First-principles data

AlAsO4 [P3121], Mg on Al's site, in the growth that favours it most
functional: r²SCAN with HSE06 band edges
remark: further charges may be stable
formation energy with Fermi level at valence band top (charge +3): 3.14 eV
formation energy with Fermi level at valence band top (charge +2): 2.35 eV
formation energy with Fermi level at valence band top (charge +1): 3.12 eV
formation energy with Fermi level at valence band top (charge 0): 2.23 eV
formation energy with Fermi level at valence band top (charge -1): 4.54 eV